Simulation summary

r2SCAN gives hexagonal InNi2 a density of 9.45 g/cc, an E_hull (compound itself excluded from the hull) of 138 meV/atom, a crystal binding energy relative to isolated atoms of 3.91 eV per atom and a DOS at the Fermi level of 0.49 per eV per atom. r2SCAN gives Zn4CaO5 in Cm, monoclinic a density of 4.98 g/cc, an E_hull (compound itself excluded from the hull) of 71 meV/atom and a crystal binding energy relative to isolated atoms of 4.10 eV per atom. r2SCAN+rVV10 predicts that Zn2Ag3SbO6 in C2/m, monoclinic has a density of 7.22 g/cc, an E_hull (compound itself excluded from the hull) of -51 meV/atom and a crystal binding energy relative to isolated atoms of 3.89 eV per atom. r2SCAN predicts that AgAlS2 in P3m1 has a density of 4.50 g/cc, an E_hull (compound itself excluded from the hull) of 74 meV/atom and a crystal binding energy relative to isolated atoms of 3.93 eV per atom. Experiment gives AgAlS2 (chalcopyrite, I-42d) a density of 3.94 g/cm³. r2SCAN+rVV10 gives RbW2SbO8 in P2/c a density of 6.10 g/cc, an E_hull (compound itself excluded from the hull) of 84 meV/atom and a crystal binding energy relative to isolated atoms of 5.73 eV per atom. r2SCAN gives In2Mn2O7 in Fd-3m, cubic a density of 6.53 g/cc, an E_hull (compound itself excluded from the hull) of -15 meV/atom and a crystal binding energy relative to isolated atoms of 4.78 eV per atom. r2SCAN predicts that Na3ScB2O6 in P-3, trigonal has a density of 2.78 g/cc, an E_hull (compound itself excluded from the hull) of 15 meV/atom and a crystal binding energy relative to isolated atoms of 5.72 eV per atom. r2SCAN predicts that Nb3Ba4KS12 in P63, hexagonal has a density of 3.19 g/cc, an E_hull (compound itself excluded from the hull) of 41 meV/atom and a crystal binding energy relative to isolated atoms of 4.89 eV per atom. r2SCAN+rVV10 predicts that CrB-type NbB in Cmcm has a density of 7.58 g/cc, an E_hull (compound itself excluded from the hull) of -49 meV/atom, a crystal binding energy relative to isolated atoms of 7.40 eV per atom and a DOS at the Fermi level of 0.23 per eV per atom. Experimentally, it has a density of 7.5 g/cm³. r2SCAN+rVV10 gives Pd3P2Se6S2 in P-3m1, trigonal a density of 4.69 g/cc, an E_hull (compound itself excluded from the hull) of 13 meV/atom and a crystal binding energy relative to isolated atoms of 3.59 eV per atom. r2SCAN predicts that Hg4CsP3 in Amm2, orthorhombic has a density of 7.05 g/cc, an E_hull (compound itself excluded from the hull) of 271 meV/atom and a crystal binding energy relative to isolated atoms of 1.56 eV per atom. rev-vdW-DF2 gives BaNa2H3I in I4mm, tetragonal a density of 3.40 g/cc and an E_hull (compound itself excluded from the hull) of 96 meV/atom. PBEsol gives YAlSi in Cmcm a density of 4.16 g/cc and a DOS at the Fermi level of 0.30 per eV per atom. r2SCAN predicts that InCdPd4Na2 in P4/mmm, tetragonal has a density of 8.52 g/cc, an E_hull (compound itself excluded from the hull) of 52 meV/atom, a crystal binding energy relative to isolated atoms of 3.10 eV per atom and a DOS at the Fermi level of 0.22 per eV per atom. r2SCAN+D4 gives Zr2Te5S in Pm a density of 6.04 g/cc, an E_hull (compound itself excluded from the hull) of 53 meV/atom and a DOS at the Fermi level of 0.17 per eV per atom. r2SCAN predicts that LiSiBO4 in I-4 has a density of 2.77 g/cc, an E_hull (compound itself excluded from the hull) of -8 meV/atom and a crystal binding energy relative to isolated atoms of 6.17 eV per atom. r2SCAN gives SnTl4O4 in I41/a, tetragonal a density of 7.33 g/cc and a crystal binding energy relative to isolated atoms of 3.50 eV per atom. r2SCAN predicts that Bi3Pt2Na in R3m, rhombohedral has a density of 11.52 g/cc, an E_hull (compound itself excluded from the hull) of 61 meV/atom, a crystal binding energy relative to isolated atoms of 3.49 eV per atom and a DOS at the Fermi level of 0.55 per eV per atom. r2SCAN+U gives WZn3O6 in R3, rhombohedral a density of 7.36 g/cc and an E_hull (compound itself excluded from the hull) of 58 meV/atom. r2SCAN+D4 gives GeNCl in Pmmn, orthorhombic a density of 4.23 g/cc and an E_hull (compound itself excluded from the hull) of 264 meV/atom. r2SCAN predicts that Ta2Sr2O7 in Cmc21, orthorhombic has a density of 7.00 g/cc, an E_hull (compound itself excluded from the hull) of -11 meV/atom and a crystal binding energy relative to isolated atoms of 6.91 eV per atom. PBE predicts that K2As2P in C2/m has a density of 2.68 g/cc, an E_hull (compound itself excluded from the hull) of 83 meV/atom and a crystal binding energy relative to isolated atoms of 2.59 eV per atom. PBE gives ZnBeSc in Imma, orthorhombic a density of 4.43 g/cc, an E_hull (compound itself excluded from the hull) of 117 meV/atom, a crystal binding energy relative to isolated atoms of 3.17 eV per atom and a DOS at the Fermi level of 0.75 per eV per atom. r2SCAN predicts that IrScSb in F-43m, cubic has a density of 9.49 g/cc, an E_hull (compound itself excluded from the hull) of -81 meV/atom, a crystal binding energy relative to isolated atoms of 5.54 eV per atom and a DOS at the Fermi level of 0.82 per eV per atom. r2SCAN predicts that SnIrScLi in F-43m, cubic has a density of 8.98 g/cc, an E_hull (compound itself excluded from the hull) of -15 meV/atom, a crystal binding energy relative to isolated atoms of 4.78 eV per atom and a DOS at the Fermi level of 0.64 per eV per atom. r2SCAN gives LiScMg2Sn2 in P-4m2 a density of 3.65 g/cc, an E_hull (compound itself excluded from the hull) of 40 meV/atom and a crystal binding energy relative to isolated atoms of 3.00 eV per atom. r2SCAN gives V2H in I41/amd, tetragonal a density of 6.00 g/cc, an E_hull (compound itself excluded from the hull) of 9 meV/atom, a crystal binding energy relative to isolated atoms of 4.07 eV per atom and a DOS at the Fermi level of 0.71 per eV per atom. r2SCAN predicts that Nb5Ga13 in Cmmm has a density of 7.96 g/cc, an E_hull (compound itself excluded from the hull) of -5 meV/atom, a crystal binding energy relative to isolated atoms of 4.20 eV per atom and a DOS at the Fermi level of 0.29 per eV per atom. r2SCAN gives Ni2YbBaP2 in P-3m1, trigonal a density of 7.06 g/cc, a crystal binding energy relative to isolated atoms of 4.37 eV per atom and a DOS at the Fermi level of 0.967 per eV per atom. r2SCAN predicts that SnMgNa2 in P63/mmc, hexagonal has a density of 2.85 g/cc, an E_hull (compound itself excluded from the hull) of -39 meV/atom and a crystal binding energy relative to isolated atoms of 2.07 eV per atom. r2SCAN+rVV10 predicts that AgSb2Se3Br in C2/m, monoclinic has a density of 5.64 g/cc, an E_hull (compound itself excluded from the hull) of 57 meV/atom and a crystal binding energy relative to isolated atoms of 2.91 eV per atom. PBE gives CaCu4Ga in P-6m2 a density of 6.34 g/cc, an E_hull (compound itself excluded from the hull) of -10 meV/atom, a crystal binding energy relative to isolated atoms of 3.31 eV per atom and a DOS at the Fermi level of 0.37 per eV per atom.